Simulation summary

Pd5Ge7 in I4mm by r2SCAN -> density of states within about 0.4 eV of the Fermi level 0.358 states/eV per atom
tetragonal As<sub>6</sub>Ca<sub>3</sub>W<sub>2</sub> in I4/mmm, no. 139 by PBEsol -> density of states within about 0.4 eV of the Fermi level 0.534 states/eV per atom